[r²SCAN] amorphous InGaZnO4 (cooled at 3 K/ps), Ga atom (bonded to 4 O; 2.98 Å from the defect) at an O vacancy holding one H (charge -1; as H on metal; the missing O was bonded to 2 In, 1 Ga and 1 Zn; nearest metals In at 1.3 Å, In at 2.1 Å, Ga at 2.3 Å, Zn at 2.7 Å and Ga at 3.4 Å) (remark: such values missed their lab check; a learned potential made the glass; metals trap two of the electrons, and in HSE06 such forms are almost never as stable as charge +1): quadrupole coupling C_Q of ⁷¹Ga = -22.1 MHz, field-gradient asymmetry η = 0.59